First-principles data

[PBE] Cd5S3Se2 (space group R3m), (11-20) surface, 6.4 Å slab: calculated smallest valence-to-conduction band gap at the same k-point = 1.621 eV
[LDA] Zn2SeTe (space group P3m1), V_Zn× defect (next to 3 Se and 1 Te), 36 atoms per supercell, pure elements as reference (remark: doubtful: it includes the strain energy of another functional's geometry): energy of formation = 2.06 eV
[r2SCAN] ScInN2 (space group R-3m), In_Sc× defect, biaxial ε_∥ = +1.6% in (0001) ({111} in cubic indices), 28 atoms/cell, μ_i from the pure elements (remark: doubtful: it includes the strain energy of another functional's geometry): energy of formation = 4.61 eV
[LDA] hcp titanium, (0001) surface, 15.8 Å slab: E_surf = 2.23 J/m2; vs expt.: Ti (P63/mmc): mean surface energy 1.7 J/m²
[r2SCAN] FeB-type HfSi (space group Pnma), Zr substituting for Hf, 1 in 16: density of states within about 0.4 eV of the Fermi energy = 0.256 states/eV per atom
[PBEsol] TaMoCN (space group R3m), B_C defect, substitution level 1/7: energy of substitution = -0.18 eV
[PBE+D3] In2SeS (space group P3m1): harmonic average of the effective mass of holes over crystal directions = 0.192 m0
[r2SCAN] CrMoCN (space group P3m1), (11-20) surface, 7.0 Å slab (remark: doubtful: it includes the strain energy of another functional's geometry): E_surf = 2.58 J/m2
[HSE06@PBE] lanthanum yttriate (space group P-3m1), (11-20) surface, 3.8 Å slab: electron affinity = 1.26 eV
[RPBE] ScSi2NbTe8 (space group Cm), V_Si× defect (next to 1 Nb and 3 Te), 36 atoms per supercell, pure elements as reference (remark: doubtful: it includes the strain energy of another functional's geometry): energy of formation = 0.98 eV
[PBEsol] B2CS (space group R3m), (11-20) surface, 8.7 Å slab: valence band maximum below the vacuum level = 4.75 eV
[PET-OMat-S (machine-learned potential)] CrFeTe2 (space group Imm2), (010) surface, 17.1 Å film: E_surf = 0.67 J/m2
[HSE06@PBE] BaSnS2, (010) thin film, about 12 Å thick, with strontium in place of the outermost barium: electron affinity = 2.05 eV
[PBEsol] GaAlP2 (space group R3m): unit-cell parameter a = 3.858 Å, unit-cell parameter c = 18.90 Å, ρ = 3.245 g/cm³, average nearest-neighbor distance ⟨d_NN⟩ = 2.361 Å, average distance between Ga and its 4 nearest neighbours = 2.362 Å
[PBEsol] delta′-dititanium nitride: density of states within about 0.4 eV of the Fermi energy = 0.466 states/eV per atom
[r2SCAN] TiNbC2 (space group R-3m), (11-20) surface, 4.6 Å slab: E_surf = 3.71 J/m2
[PBE] Li2NbBiO6 (space group R3): calculated largest eigenvalue gap in the neighborhood of the Fermi level = 1.961 eV, calculated gap between the highest occupied and lowest unoccupied levels = 1.706 eV
[PBE+D3(BJ)] NbMoSe4 (space group Pmmn): unit-cell parameter a = 3.353 Å, lattice constant b = 12.51 Å, unit-cell parameter c = 5.810 Å, ρ = 6.880 g/cm³, average nearest-neighbor distance ⟨d_NN⟩ = 2.547 Å, mean interlayer spacing ⟨d⟩ = 6.253 Å
[PBE] Li2ZnGe2O6 (space group P2): average electron effective mass = 0.42 m0
[r2SCAN+D3(BJ)] Si2N2O, (010) film, about 8 Å thick, with As for the outermost N: valence band maximum below the vacuum level = 5.20 eV
[rev-vdW-DF2] Ga2TeSe (space group P63mc): volume = 27.9 Å3/atom
[PBE] Li4Cd2PbSn (space group R-3m), V_Li× defect (14-fold site), calculated in a cell of 32 atoms (remark: doubtful): density of states within about 0.4 eV of the Fermi energy = 0.324 states/eV per atom
[r2SCAN+rVV10] NbWTe4 (space group Cm), 2D slab, 2-layer: work function φ = 5.10 eV
[PBE] MoO3 (space group P6/mmm): ρ = 3.929 g/cm³, average nearest-neighbor distance ⟨d_NN⟩ = 1.910 Å, unit-cell parameter a = 7.431 Å, unit-cell parameter c = 3.817 Å, average distance between Mo and its 6 nearest neighbours = 1.910 Å; vs expt.: MoO3 (orthorhombic, Pnma): density 4.71 g/cm³